Calculated properties

LiRh3 (Imm2) was studied in DFT-PBE, where its magnetic moment per atom equals 0.00 μB/atom. KNaO (P-43m) was studied in DFT-HSE06, where its magnetic moment per atom equals 0.00 μB/atom.